{"compound": "orthorhombic Lu2Ni2Bi", "space_group": "Cmmm, orthorhombic", "method": "DFT (r2SCAN)", "volume [Å³/atom]": 20}
{"compound": "orthorhombic BaIn2Te", "space_group": "Cmcm, orthorhombic", "method": "r2SCAN+rVV10, for the best-conducting or the mean polarisation", "lowest plasmon energy for the most conductive or the average polarisation [eV]": 10.90}
{"compound": "tetragonal NaMgP", "space_group": "P4/nmm, tetragonal", "method": "DFT (r2SCAN)", "ΔH_f [eV/atom]": -0.8}
{"compound": "tetragonal SiS2", "space_group": "P-4m2, tetragonal", "method": "DFT (r2SCAN)", "electron density-of-states effective mass [m₀]": 0.95, "m*_e along the lightest axis [m₀]": 0.31, "m*_e along the heaviest axis [m₀]": 10.47, "splitting between the lowest and next conduction bands at the conduction band minimum [eV]": 0.50, "hole density-of-states effective mass [m₀]": 5.06, "minimum eigenvalue of the hole effective-mass tensor [m₀]": 0.65}
{"compound": "Zr3Cd", "space_group": "Pm-3m", "method": "DFT (r2SCAN)", "spin polarization of the current (negative for minority spin) [%]": 0.0, "lowest Drude plasma frequency in any crystal direction [eV]": 3.25, "intraband plasma frequency maximised over crystal directions [eV]": 3.25, "ρλ figure of merit [10⁻¹⁶ Ω m²]": 18.4, "resistivity–mean free path product along the most favorable axis [10⁻¹⁶ Ω m²]": 18.4, "product of bulk resistivity and mean free path along the least favourable axis [10⁻¹⁶ Ω m²]": 18.4}
{"compound": "CaPtB", "space_group": "P-6m2", "method": "DFT (r2SCAN)", "ΔH_f [eV/atom]": -0.6}
{"compound": "Cs2KBiCl6", "space_group": "Fm-3m", "method": "r2SCAN+rVV10", "min. optical phonon freq. [1/cm]": -47, "frequency of the highest phonon mode [1/cm]": 288}
{"compound": "Sr3OI3Cl", "space_group": "P-1", "method": "DFT (r2SCAN)", "ΔH_f [eV/atom]": -2.4}
{"compound": "tetragonal KSn2I5", "space_group": "I4/mcm, tetragonal", "method": "hybrid DFT (HSE06)", "calculated VBM–CBM gap [eV]": 2.0}
{"compound": "trigonal SrTiTeO6", "space_group": "P312, trigonal", "method": "DFT (r2SCAN)", "calculated VBM–CBM gap [eV]": 3.1}
{"compound": "GeICl", "space_group": "P63mc", "method": "hybrid DFT (HSE06)", "calculated VBM–CBM gap [eV]": 3.1}
{"compound": "orthorhombic PdPt2Tl3", "space_group": "Cmmm, orthorhombic", "method": "r2SCAN+rVV10", "volumetric mass density [g cm⁻³]": 14.36, "energy relative to competing phases [meV/atom]": 8, "cohesive energy E_c [eV/atom]": 4.14, "DOS(E_F) [per eV per atom]": 0.33}
{"compound": "rhombohedral MgGaCl3", "space_group": "R3m, rhombohedral", "method": "G₀W₀@r2SCAN (with r2SCAN's spin-orbit coupling added)", "calculated G0W0+SOC direct band gap [eV]": 6.54, "calculated minimum direct gap minus fundamental gap from G0W0 with spin-orbit coupling [eV]": 0.00}
{"compound": "zinc-blende ZnS", "method": "a fit to the RPA's screening (on r2SCAN's bands)", "inverse screening length μ [Å⁻¹]": 1.28}
{"compound": "trigonal Mg2SBr2", "space_group": "P-3m1, trigonal", "method": "an independent-particle absorption spectrum (r2SCAN+rVV10, shifted to HSE06's gap)", "ion-clamped dielectric constant within the independent-particle approximation (IPA)": 3.95, "reciprocal dispersive power": 30.4, "polarization anisotropy of the absorption onset [eV]": 0.05, "calculated absorption onset offset E_onset − E_g [eV]": 0.30}
{"compound": "orthorhombic PbSc2Se4", "space_group": "Pnma, orthorhombic", "method": "r2SCAN+rVV10", "static k value": 43}